First-principles data

a-InGaZnO4 at a low density of 5.53 g/cm³, O atom (bonded to 1 In, 2 Ga and 1 Zn at 1.85 to 2.28 Å), quenched structure 3, no defects / r2SCAN meta-GGA (remark: such values missed their lab check; a learned potential made the glass) / C_Q (e²qQ/h) of ¹⁷O -2.18 MHz / ηQ 0.66